Calculated properties

Compound  Symmetry  System  Method  Result
V2N  P-31m  C migration by the interstitial mechanism, on the way C takes a site of N and pushes that atom out, at the highest saddle for diffusion in three dimensions, C next to 6 V  r2SCAN meta-GGA  lower C vibrational frequency ħω normal to the jump path in a rigid host lattice 59 meV; energy ħω of the higher of the two C modes transverse to the diffusion path (frozen lattice) 124 meV
Ta4N3  I4/mmm  interstitial C diffusion, on the way C takes a site of N and pushes that atom out, at the highest saddle for diffusion within the (001) plane, C next to 5 Ta, host N displaced off the lattice sites  r2SCAN meta-GGA  lower C vibrational frequency ħω normal to the jump path in a rigid host lattice 46 meV; energy ħω of the higher of the two C modes transverse to the diffusion path (frozen lattice) 132 meV
Hf  P63/mmc  C at an interstitial site (C_i), ground-state configuration, C adjacent to 6 Hf  r2SCAN meta-GGA  lowest of the three local vibrational mode energies of C (host atoms fixed) 72 meV; C vibrational energy ħω (middle of three modes, frozen host lattice) 72 meV; highest C vibrational frequency ħω in the rigid-lattice approximation 72 meV